DFT results

AsCo₂Ni₂P₃ (Pmm2) by DFT (LDA) (remark: doubtful: the cell and its end members may not have kept one structure) -> energy of mixing from CoNiAs2 and CoNiP2 in the Pmma structure 11.78 meV/atom